Simulation summary

formula, space group, method, result
Li2ZnI4 (lithium tetraiodozincate), "Pnma, orthorhombic", r2SCAN+rVV10, root-mean-square displacement of lithium atoms along a at 298 K 0.216 Å; root mean square displacement (RMSD) of Li along the crystallographic b axis at 298 K 0.223 Å; rms vibrational amplitude of lithium in the c direction at 298 K 0.212 Å; root-mean-square displacement of zinc atoms along a at 298 K 0.158 Å; root mean square displacement (RMSD) of Zn along the crystallographic b axis at 298 K 0.161 Å; rms vibrational amplitude of zinc in the c direction at 298 K 0.131 Å
TlNdS2 (thallium neodymium sulfide), "R-3m, rhombohedral", r2SCAN+rVV10, rms vibrational amplitude of thallium in the c direction at 298 K 0.150 Å; rms thermal displacement of Tl atoms normal to the c axis at 298 K 0.150 Å; rms vibrational amplitude of neodymium in the c direction at 298 K 0.108 Å; rms thermal displacement of Nd atoms normal to the c axis at 298 K 0.084 Å; rms vibrational amplitude of sulfur in the c direction at 298 K 0.102 Å; rms thermal displacement of S atoms normal to the c axis at 298 K 0.099 Å